Compound, Symmetry, Case, Functional, Remark, Result
ordered Hf0.5Ti0.5O2, Pmn2_1, +3% [010] uniaxial strain, CHGNet 0.3.0 (machine-learned potential), -, energy relative to the unstrained structure 1.570 meV/atom; uniaxial tensile stress (negative in compression) 0.892 GPa
Mo4Se5Te3, Pm, "-1.5% biaxial strain in the (001) plane, other dimensions held", r²SCAN+D3(BJ)-ATM, -, energy relative to the unstrained structure 6.422 meV/atom; half-trace of the in-plane stress tensor (compression negative) -3.101 GPa
CdMnSe2, R-3m, +0.75% [0001] uniaxial strain, MACE-MPA-0 (machine-learned potential), -, energy relative to the unstrained structure 0.254 meV/atom; uniaxial tensile stress (negative in compression) 0.492 GPa
Zn2SeTe, R3m, -2% uniaxial strain along [0001], RPBE, -, energy relative to the unstrained structure 2.175 meV/atom; uniaxial tensile stress (negative in compression) -1.294 GPa
ordered Sn0.5Ge0.5Te, C2/m, "(100) biaxial strain, ε = -0.75%", PET-MAD-S 1.6 (machine-learned potential), -, energy relative to the unstrained structure 0.539 meV/atom; half-trace of the in-plane stress tensor (compression negative) -0.394 GPa
ordered Ta0.25Nb0.75As0.25P0.75, Pmm2, +0.75% [100] uniaxial strain, GGA-PBEsol, -, energy relative to the unstrained structure 0.642 meV/atom; uniaxial tensile stress (negative in compression) 1.896 GPa
Sr4Bi3, I-43d, +3.6% [110]/[001] shear strain, PET-OMAD-S (machine-learned potential), -, energy relative to the unstrained structure 1.624 meV/atom; shear stress τ 0.409 GPa
GeSi2, P-3m1, +3.6% biaxial strain in the (0001) plane, GFN1-xTB (tight binding), -, energy relative to the unstrained structure 27.46 meV/atom; half-trace of the in-plane stress tensor (compression negative) 4.951 GPa
ordered W0.5Mo0.5SeTe, P3m1, "+3% equibiaxial strain in (0001), other strain components zero", rev-vdW-DF2, doubtful, energy relative to the unstrained structure 21.88 meV/atom
lead selenide, -, "2D form, ε_biax = -1% in plane", MACE-MPA-0 (machine-learned potential), -, energy relative to the unstrained structure 2.220 meV/atom; mean in-plane stress (σxx + σyy)/2 (negative in compression) -0.754 N/m
ordered Sn0.75Ge0.75Si1.5N4, P1, "(010) biaxial strain, ε = -0.75%", r2SCAN meta-GGA, -, energy relative to the unstrained structure 1.795 meV/atom; half-trace of the in-plane stress tensor (compression negative) -2.863 GPa
Li2SrNb2O7, Cmcm, "(001) biaxial strain, ε = +0.75%", GGA-PBE, -, energy relative to the unstrained structure 0.805 meV/atom; half-trace of the in-plane stress tensor (compression negative) 1.558 GPa
LaBiAl2O6, R32, "(0001) biaxial strain, ε = +1%", r²SCAN+D3(BJ)-ATM, -, energy relative to the unstrained structure 3.068 meV/atom; half-trace of the in-plane stress tensor (compression negative) 4.500 GPa
Pb2ZrTiO6, P4mm, -2% uniaxial strain along [001], CHGNet 0.3.0+D3(BJ) (machine-learned potential), -, energy relative to the unstrained structure 1.700 meV/atom; uniaxial tensile stress (negative in compression) -2.050 GPa
Li6Hf2O7, C2/c, +2.4% [100] uniaxial strain, SevenNet-0+D3(BJ) (machine-learned potential), -, energy relative to the unstrained structure 3.291 meV/atom; uniaxial tensile stress (negative in compression) 4.285 GPa
high quartz (silica), -, "+2% equibiaxial strain in (11-20), other strain components zero", non-SCC DFTB (tight binding), -, energy relative to the unstrained structure 10.81 meV/atom; half-trace of the in-plane stress tensor (compression negative) 6.431 GPa
Co3NiSi8, I4/mmm, "[110] axis strained by +1.5%, remaining dimensions unchanged", GFN1-xTB (tight binding), -, energy relative to the unstrained structure 1.972 meV/atom; uniaxial tensile stress (negative in compression) 2.901 GPa
Ge5Si, P3m1, +0.75% biaxial strain in the (11-20) plane, MACE-MPA-0 (machine-learned potential), -, energy relative to the unstrained structure 1.245 meV/atom; half-trace of the in-plane stress tensor (compression negative) 1.151 GPa
NiFe, C2/m, -1.5% [010] uniaxial strain, PET-OMat-S (machine-learned potential), -, energy relative to the unstrained structure 1.914 meV/atom; uniaxial tensile stress (negative in compression) -3.797 GPa
Sn2Si3CGe4, Imm2, +2% biaxial strain in the (001) plane, GFN1-xTB (tight binding), -, energy relative to the unstrained structure 5.494 meV/atom; half-trace of the in-plane stress tensor (compression negative) 1.991 GPa
FePtNi6, Cmcm, "+1.5% equibiaxial strain in (010), other strain components zero", PET-OMat-S (machine-learned potential), -, energy relative to the unstrained structure 7.156 meV/atom; half-trace of the in-plane stress tensor (compression negative) 6.389 GPa
TiCoSi, P-62m, -2% [1-100] uniaxial strain, PET-OMat-S (machine-learned potential), -, energy relative to the unstrained structure 3.693 meV/atom; uniaxial tensile stress (negative in compression) -4.506 GPa
SiGe, I-4m2, -1.6% biaxial strain in the (001) plane, PET-OMAD-S (machine-learned potential), -, energy relative to the unstrained structure 4.410 meV/atom; half-trace of the in-plane stress tensor (compression negative) -2.131 GPa
In3As2Sb, P3m1, -0.75% [11-20] uniaxial strain, GGA-PBEsol, -, energy relative to the unstrained structure 0.202 meV/atom; uniaxial tensile stress (negative in compression) -0.381 GPa
rock-salt germanium selenide, Fm-3m, "(001) biaxial strain, ε = +1.5%", GGA-PBEsol, -, energy relative to the unstrained structure 5.385 meV/atom; half-trace of the in-plane stress tensor (compression negative) 2.616 GPa
In3N2P, Cm, +5.4% [001]/[010] shear strain, GGA-PBE, -, energy relative to the unstrained structure 5.482 meV/atom; shear stress τ 1.711 GPa
NbO2, I41/a, -1.6% uniaxial strain along [001], r2SCAN meta-GGA, -, energy relative to the unstrained structure 2.846 meV/atom; uniaxial tensile stress (negative in compression) -4.777 GPa
Ti10CuSn6, P-31m, +1.5% [1-100]/[11-20] shear strain, PET-OMAD-S (machine-learned potential), -, energy relative to the unstrained structure 0.708 meV/atom; shear stress τ 0.839 GPa
Ba2LaSbO6, R-3, "(0001) biaxial strain, ε = +2%", DFT-LDA, -, energy relative to the unstrained structure 8.338 meV/atom; half-trace of the in-plane stress tensor (compression negative) 4.478 GPa
ordered Cd0.75Hg0.25S0.25Te0.75, Pm, "+1% equibiaxial strain in (100), other strain components zero", GGA-PBEsol, -, energy relative to the unstrained structure 1.655 meV/atom; half-trace of the in-plane stress tensor (compression negative) 0.955 GPa
Zr2NbWC4, C2/m, -2.4% uniaxial strain along [100], PET-OMat-S (machine-learned potential), -, energy relative to the unstrained structure 8.062 meV/atom; uniaxial tensile stress (negative in compression) -8.959 GPa
SrC2N2S2, C2/c, -2.4% [010] uniaxial strain, GGA-PBEsol, -, energy relative to the unstrained structure 1.042 meV/atom; uniaxial tensile stress (negative in compression) -0.700 GPa